Calculated properties

Mg₂CdZn₂Se₅ (112̄0) surface [R3m], 6.2 Å thick layer by HLE16 → ionization potential (IP) 7.17 eV
Pb₃Sn₃S₂Se₄ (101̄0) surface [P3̄m1], 7.3 Å thick layer by DFT-PBEsol → ionization potential (IP) 4.93 eV
HgSbAs (112̄0) surface [P3m1], 4.0 Å thick layer by r2SCAN+SOC → ionization potential (IP) 4.72 eV
CsBF4 [Pnma], (010) surface, 8.7 Å film by DFT (LDA) → ionization potential (IP) 8.42 eV
MgHf2O5 [Cmcm], (010) surface, 10.3 Å film by LAK → ionization potential (IP) 7.50 eV
Sr₂CdTeO₆ (010) surface [C2/m], 11.5 Å thick layer by HSEsol → ionization potential (IP) 7.16 eV
InGaBP₃ (010) surface [Cm], 3.7 Å thick layer by DFT-HSE06 → ionization potential (IP) 5.88 eV
Ga₃AlN₂As₂ (010) surface [Cm], 3.5 Å thick layer by DFT-PBEsol → ionization potential (IP) 5.36 eV
MgZrNi₂Bi₂ (110) surface [I4̄2d], 8.7 Å thick layer by HSE12s → ionization potential (IP) 3.98 eV
YLuO₃ (0001) surface [R3̄], 19.8 Å thick layer by DFT-r2SCAN → ionization potential (IP) 3.44 eV
Bi3Te2Se2 [C2/m], (110) surface, 8.3 Å film by DFT-r2SCAN → ionization potential (IP) 4.44 eV
Ga₃AlAs₃Sb (112̄0) surface [R3m], 6.1 Å thick layer by DFT-r2SCAN → ionization potential (IP) 5.22 eV